- Ge-alloyed polar Pca2₁ Hf₀.₅Zr₀.₅O₂ with Ge on 6.25% of cation sites, (111) film, biaxial strain ε = +1%, one quasi-random cation arrangement in a Hf₁₅Zr₁₅Ge₂O₆₄ cell: r²SCAN+rVV10 effective coordination number of O 3.2, average first-shell bond length of O 2.112 Å
- monoclinic (P21/c) ZrO2 with La on 12.5% of the cation sites, Si on 6.25% of the cation sites and compensating vacancies on 3.12% of the O sites, stress-free, one quasi-random Zr26La4Si2O62 cell: r²SCAN+rVV10 effective coordination number of O 2.9, average first-shell bond length of O 2.084 Å